Calculated properties

Na2LiInP2 [P-4m2]
functional: GGA-PBE
min. optical phonon freq. at Γ (imag. as negative): 85.07 cm⁻¹

ErFeNiSi2 [I-4m2]
functional: GGA-PBE
DOS near EF (about ±0.2 eV): 2.137 states/eV per atom
DOS spin polarization near EF: -73.49 %
highest spin magnetic moment among all atomic sites: 2.550 μ_B